First-principles data

| crystal | symmetry | case | theory | remark | E_surf [J/m2] |
|---|---|---|---|---|---|
| Mo2C (molybdenum hemicarbide) | P-31m, No. 162 | (10-10) facet, 9.0 Å thick layer | PET-OMAD-S (machine-learned potential) | - | 3.34 |
| BaCa2Mg | P4/mmm, No. 123 | (110) facet, 11.1 Å thick layer | r²SCAN+SOC | - | 0.44 |
| SmMnSi | P4/nmm, No. 129 | (100) facet, 7.8 Å thick layer | MACE-MPA-0 (machine-learned potential) | - | 1.18 |
| Zr3PtPd2Zn3 | P-62m | (10-10) surface, 12.3 Å film | PET-OMat-S (machine-learned potential) | - | 1.62 |
| Cd4MnS4Se | I-4, No. 82 | (100) facet, 9.2 Å thick layer | MACE-MPA-0 (machine-learned potential) | - | 0.55 |
| Sc2CrF8 | C2/m, No. 12 | (110) facet, 15.3 Å thick layer | r²SCAN+rVV10 | - | 0.93 |
| KSnBr3 | Cmcm | (100) surface, 8.6 Å film | PET-OMAD-S (machine-learned potential) | - | 0.17 |
| BaPdO3 | C2/m, No. 12 | (100) facet, 9.7 Å thick layer | r²SCAN | - | 0.51 |
| Pd4As | P-42_1c, No. 114 | (001) facet, 11.3 Å thick layer | r²SCAN | - | 1.54 |
| Cd3STe2 | Imm2, No. 44 | (100) facet, 11.1 Å thick layer | PET-OMat-S+D3(BJ) (machine-learned potential) | - | 0.39 |
| In3AlSb4 | C2/m, No. 12 | (100) facet, 7.0 Å thick layer | HSE | doubtful: it includes the strain energy of another functional's geometry | 0.48 |
| HfCu4Zn4 | I4/mmm, No. 139 | (100) facet, 8.4 Å thick layer | r²SCAN | - | 1.57 |
| IrTe5 | C2/m | (010) surface, 6.1 Å film | r²SCAN+SOC | doubtful: it includes the strain energy of another functional's geometry | 0.48 |
| MgTiZn2 | Fm-3m, No. 225 | (110) facet, 8.9 Å thick layer | r²SCAN+D3(BJ) | - | 1.68 |
| RuFeIr3 | C2/m, No. 12 | (100) facet, 9.7 Å thick layer | PET-OMat-S (machine-learned potential) | - | 2.71 |
| La5PSe4 | I4/mmm, No. 139 | (001) facet, 15.0 Å thick layer | GGA-PBEsol | - | 0.62 |
| niobium gallium carbide MAX phase | P6_3/mmc, No. 194 | (11-20) facet, 6.2 Å thick layer | optPBE-vdW | doubtful: it includes the strain energy of another functional's geometry | 2.52 |
| L12 VRh3 | - | (111) facet, 4.3 Å thick layer | SevenNet-0 (machine-learned potential) | - | 1.76 |
| LuHOSe | P21/m | (010) surface, 5.8 Å film | MACE-MPA-0+D3(BJ) (machine-learned potential) | - | 0.95 |
| H2MnOCl2 | Pnma, No. 62 | (100) facet, 4.4 Å thick layer | GGA-PBEsol | - | 0.20 |
| Au8InSn2 | C2/m | (001) surface, 12.9 Å film | r²SCAN | doubtful: it includes the strain energy of another functional's geometry | 0.40 |
| Y3NiZn2Al3 | P-62m, No. 189 | (10-10) facet, 6.0 Å thick layer | GGA-PBEsol | - | 1.46 |
| AuZn5 | P21/m | (001) surface, 11.3 Å film | r²SCAN | - | 0.91 |
| MnNi3 | R-3m, No. 166 | (0001) facet, 4.0 Å thick layer | HSE | doubtful: it includes the strain energy of another functional's geometry | 1.72 |
| MgTaRu2 | Fm-3m, No. 225 | (110) facet, 6.6 Å thick layer | r²SCAN | - | 2.43 |
| Cs2TeI4 | I4/mmm | (101) surface, 12.9 Å film | HISS | doubtful: it includes the strain energy of another functional's geometry | 0.05 |
| Y6N5F | C2/m, No. 12 | (010) facet, 10.3 Å thick layer | AM05 | doubtful: it includes the strain energy of another functional's geometry | 2.75 |
| CoNi2Cu5 | R3m | (11-20) surface, 6.2 Å film | EAM (force field) | - | 1.86 |
| ZnBi2O6 | P-31m, No. 162 | (10-10) facet, 9.5 Å thick layer | SevenNet-0 (machine-learned potential) | - | 1.33 |
| ZrTi2WN2 | Amm2, No. 38 | (010) facet, 3.5 Å thick layer | MS0 | doubtful: it includes the strain energy of another functional's geometry | 2.31 |
| Hf6CN2 | P-31m, No. 162 | (11-20) facet, 8.3 Å thick layer | r²SCAN | - | 2.69 |
| SnN2 | Pa-3, No. 205 | (001) facet, 10.2 Å thick layer | HSE | - | 1.60 |